First-principles data

Compound	System	Method	Remark	Quadrupole coupling C_Q of ⁶⁷Zn [MHz]
am-InGaZnO4	Zn atom (bonded to 4 O; 3.71 Å from the defect) at an O vacancy holding one H (charge +1; as H on metal; the missing O was bonded to 2 In and 2 Zn; nearest metals In at 2.0 Å, Zn at 2.2 Å, Zn at 2.2 Å, In at 2.6 Å and Zn at 3.2 Å)	HSE06 on r2SCAN geometries	such values missed their lab check; a learned potential made the glass	35.6